Simulation summary

freestanding (011)-oriented monoclinic Hf<sub>0.5</sub>Zr<sub>0.5</sub>O<sub>2</sub> (P21/c) thin film with a thickness of 8 cation layers, Hf/Zr in alternate layers, double-sided adsorption, 3 HCl per side, cell area 38 Å²
functional: r²SCAN+rVV10
remark: not checked against measurements; some molecules are loosely bound and turn easily; sensitive to the arrangement of H
spacing between cation layers 1 and 2 (counted from the face with the higher vacuum level): 1.546 Å
spacing between cation layers 2 and 3 (counted from the face with the higher vacuum level): 2.125 Å
spacing between cation layers 3 and 4 (counted from the face with the higher vacuum level): 1.565 Å
spacing between cation layers 4 and 5 (counted from the face with the higher vacuum level): 2.137 Å
spacing between cation layers 5 and 6 (counted from the face with the higher vacuum level): 1.580 Å
spacing between cation layers 6 and 7 (counted from the face with the higher vacuum level): 2.091 Å

isolated HfO<sub>2</sub>(101) slab of 6 cation layers cleaved from the bulk polar orthorhombic Pmn21 phase, (hkl) referred to 3.4 × 5.1 × 3.8 Å, 2 H<sub>2</sub>O adsorbed on either face per 26 Å² cell, faces denoted by the polarization sense as cut
functional: r²SCAN+rVV10
remark: not checked against measurements; the film left that phase as it relaxed, and what it became depends on the search
spacing between cation layers 1 and 2 (counted from the polarization's positive face): 2.328 Å
spacing between cation layers 2 and 3 (counted from the polarization's positive face): 2.695 Å
spacing between cation layers 3 and 4 (counted from the polarization's positive face): 2.337 Å
spacing between cation layers 4 and 5 (counted from the polarization's positive face): 2.693 Å
spacing between cation layers 5 and 6 (counted from the polarization's positive face): 2.310 Å